First-principles data

Calculations on Si DB with Si_2O backbonding near the interface of HfO2/SiO2/Si(001) (0.6 Å into the Si from interface 1, the upper (001) face of Si against SiO2, total charge 0, reaction: Si• + HF → Si-F + H) with r2SCAN (remark: one path at one site in one model; not checked against measurements) yield a reaction energy from separated reactants to separated products of -0.13 eV. Calculations on a Ge dangling bond (backed by two Si and one Ge) near the interface of SiO2 on relaxed Si0.5Ge0.5(001) (0.9 Å into the Si0.5Ge0.5 from interface 1, total charge 0, reaction: Ge• + HCl → Ge-Cl + H) with r2SCAN+rVV10 (remark: one path at one site in one model; an end point may not be fully relaxed; not checked against measurements) yield a reaction energy from separated reactants to separated products of 0.86 eV. With HISS, we obtain for a Ge dangling bond backed by two Si and one Ge near the interface of SiO2 on relaxed Si0.25Ge0.75(001) (1.4 Å into the Si0.25Ge0.75 from interface 1, total charge 0, reaction: Ge• + HF → Ge-F + H) (remark: one path at one site in one model; not checked against measurements) a reaction energy from separated reactants to separated products of 1.29 eV. With r2SCAN+rVV10, we obtain for a Si dangling bond (backed by three Si, a centre of the Pb family) near the interface of interface model 2 of SiO2 on Si(001) (1.1 Å into the Si from interface 1, total charge 0, reaction: Si• + H2 → Si-H + H) (remark: one path at one site in one model; the same calculation in HSE06 missed its lab check) a reaction energy from separated reactants to separated products of 1.28 eV.